Calculated properties

SiH₂Cl₂* on Si-terminated PtSi(011) (b < a < c) at a preadsorbed Si coverage of 15.8 nm⁻², simulation cell of 1.58 nm² in the surface plane | rev-vdW-DF2 (remark: the search may have missed a lower arrangement of the layer) | Cl–Si bond length in the adsorbate: 2.06 Å | longest Si-H bond length in the adsorbate: 1.49 Å